Li2SiN2 (P42/nmc) was studied in r²SCAN, where its density equals 2.78 g/cm³, its energy above competing phases equals 224 meV/atom and its cohesive energy equals 4.37 eV/atom.

cubic MgNaAs (F-43m) was studied in HSE, where its calculated least direct gap equals 1.73 eV.

SrYFeO4 (P4/nmm) was studied in r2SCAN+U, where its largest atomic moment equals 3.84 μB, its magnetisation equals 0.00 T and its lead of parallel spins over the best other order equals -239 meV per magnetic atom.

monoclinic TiKF3 (C2/m) was studied in r2SCAN+U, where its density equals 3.23 g/cm³ and its energy above competing phases equals 36 meV/atom.